Computed values

MoReS₂Te₂ (No. 6)
functional: r2SCAN+rVV10
remark: doubtful: it includes the strain energy of another functional's geometry
ΔEf: -0.41 eV/atom